Simulation summary

Compound & System & Functional & Remark & Result \\
\hline
the reaction Co(CH2CHCH2)(CO)3(g) + 3/8 (CH3)3CNH2(g) → Co(s) + 3/8 CH3C(CH2)NH2(g) + 13/8 CH2CCH2(g) + 3/2 CO2(g) & - & rev-vdW-DF2 & this method missed its lab check, putting depositions too far uphill & reaction energy (electronic) 1.81 eV; Δ_rG at 200 °C, p_i = 1 bar for every gas 0.26 eV; Δ_rG at 300 °C, p_i = 1 bar for every gas -0.03 eV; Δ_rG at 400 °C, p_i = 1 bar for every gas -0.32 eV \\
an O vacancy near the interface of HfO2 on GaN(0001) & 3.0 Å into the amorphous HfO2 from interface 1, the Ga face, (0001), of GaN against HfO2, at a site bonded to 3 Hf & r2SCAN meta-GGA & one site in one model; one charge is only metastable; the glass itself may hold the carrier; includes a wider rearrangement of the stack; the defect moves or rebonds away from this site; the same calculation in HSE06 missed its lab check & Fermi level position above the GaN VBM where the stable charge state changes between +1 and 0 3.31 eV \\
single interstitial Ru atom in a-WO3 & in charge state +4, E_F = (E_VBM + E_CBM)/2, averaged over the most favourable site per cell & r2SCAN meta-GGA & not checked against measurements; a learned potential made the glass; the glass settled further in some cells & solution energy referenced to bulk Ru -1.52 eV; solution energy referenced to the isolated Ru atom -7.79 eV \\
clean 4H-SiC(11-20) surface & surface Si atom (bonded to 3 C, and to F of the adsorbate; level with the adsorbate-free surface's top heavy atom) beside reacted HF (split into F (on Si) and H (on C)), areal coverage of 0.93 per square nanometer & HSE06 ΔSCF on r²SCAN+rVV10 geometries & other products may be lower & Si 2p3/2 binding energy (referenced to the vacuum level of the adsorbate-free surface, calibrated to one measured line) 105.99 eV; Si 2p3/2 binding energy shift relative to the substrate peak 0.43 eV \\